Calculated properties

[LAK ΔSCF on r2SCAN geometries] amorphous HfO2 between TiN(001) electrodes with 5.2 more O per nm², Hf atom (bonded to 7 O at 2.06 to 2.34 Å and 1 N at 2.75 Å; bonded to the added N; 3.4 Å into the amorphous HfO2 from the electrode's outer plane) at N on O's site (2.1 Å into the amorphous HfO2 from the electrode's outer plane) in a stack (remark: atoms' shifts narrowly missed their lab check; one small model of the interface; the stack has a lower, rebuilt form; the frozen core made Hf's shifts 21% too large in test molecules): Hf 4f CLS vs. the same atom with the defect absent = -0.08 eV